Task: estimate the HSE06@PBE result for GaAgK2F6 (Fm-3m, no. 225).
Answer: calculated bandgap energy 3.99 eV

Task: estimate the PBEsol result for ordered Co2Hf0.5Zr0.5Si2 (C2/m, no. 12) (strained +1.8% in shear between [001] and [010]).
Answer: density of states N(E) averaged over approximately EF ± 0.2 eV 0.545 states/eV per atom

Task: estimate the WC result for ordered InGa0.5Al0.5O3 (P-6m2, no. 187).
Answer: effective mass of electrons 0.23 mₑ

Task: estimate the PBE+D3(BJ) result for PtSnS4 (P2/m, no. 10) (-0.75% isotropic strain within the (001) plane) (remark: without LO-TO splitting).
Answer: ω_max(Γ) 334 cm⁻¹